First-principles data

r²SCAN+rVV10 predicts that the reaction Ti(NMe2)3* → Ti(NMe2)2* + NMe2* (further dissociation; following Ti(NMe2)4 → Ti(NMe2)3* + NMe2*; the grafted Ti is bonded to three N of the surface) on bare β-Si3N4(0001) (simulation cell of area 1.50 nm²) (remark: the initial surface has a lower form) has a highest occupied level of the slab relative to the vacuum level before the reaction of -4.24 eV and a slab ε_LUMO referenced to the vacuum level (before reaction) of -3.13 eV.

r²SCAN+rVV10 gives the etch step (*Br)(*O)(*OH)2AlBr2 → the surface without it + AlBr3(g) (AlBr3 leaving; once the site has reacted with 3 HBr) on bare a-Al2O3 (at the Al that starts bonded to O at 1.86, O at 1.92, O at 1.96, Br at 2.42, Br at 2.60 and Br at 2.65 Å, whose 1.92 Å bond breaks, whose 1.86 Å bond breaks, whose 1.96 Å bond breaks, 1.11 nm² cell) (remark: one patch of a glass that a learned potential made) a highest occupied level of the slab relative to the vacuum level before reaction of -7.23 eV, a position of the slab's lowest empty level prior to reaction, with the vacuum level set to zero of -3.92 eV, a highest occupied energy level of the slab relative to vacuum after the reaction step and removal of any gaseous product of -6.79 eV and a slab LUMO energy vs. vacuum after reaction, with any gas-phase product removed of -2.55 eV.

r²SCAN+rVV10 predicts that the reaction Si-O-H* + SiMe3(NMe2) → Si-O-SiMe3* + HNMe2 (next cycle's ligand exchange; following O-H* + SiCl4 → O-SiCl3* + HCl and then O-SiCl3* + H2O → O-SiCl2(OH)* + HCl and then O-SiCl2(OH)* + H2O → O-SiCl(OH)2* + HCl and then O-SiCl(OH)2* + H2O → O-Si(OH)3* + HCl; the grafted Si is bonded to one O of the surface) on SiO2(101) (α-cristobalite, 4.9 single silanols/nm²) (simulation cell of area 1.63 nm²) has a highest occupied level of the slab relative to the vacuum level before the reaction of -7.95 eV, a slab ε_LUMO referenced to the vacuum level (before reaction) of -1.39 eV and a surface-normal dipole of the simulation cell at the TS minus that of the surface before reaction (positive outwards) of 0.19 e Å.